Calculated properties

- ZnTe: PBE computed lowest direct bandgap 1.068 eV [measured: band gap 2.3 eV (bulk)]
- γ-Si3N4, biaxial ε∥ = +0.5%, (001) plane: PBE min. optical phonon freq. at Γ (imag. as negative) 298.2 cm⁻¹, average ε∞ 5.316, polarization-averaged long-wavelength refractive index 2.306, optical anisotropy Δn (ne − no) -0.008 [measured: unstrained Si3N4 (amorphous): electronic permittivity 3.8, refractive index 2.05 (298 K)]
- OsMnCrZr (I-4m2): r2SCAN net magnetization 0.67 μB/atom
- Ru2TaN3 (P-6m2): PET-OMat-S (machine-learned potential) ΔHf 0.15 eV/atom
- Mo4S7Se (P3m1), -1% biaxial strain in the (0001) plane: PBE+D3(BJ) CBM effective mass 0.60 mₑ
- Cr2Ni12P7 (P-6): PBE a-axis length 9.033 angstrom, lattice constant c 3.418 angstrom
- AlNaTe2 (I4/mcm), [100] axis strained uniaxially by +4.5%: PBE+D4 (remark: doubtful) directionally averaged hole effective mass (harmonic mean) 0.691 mₑ
- ZrTiVN3 (P3m1), -0.8% uniaxial strain along [1-100]: PET-OMAD-S (machine-learned potential) volume per atom 9.8 Å³/atom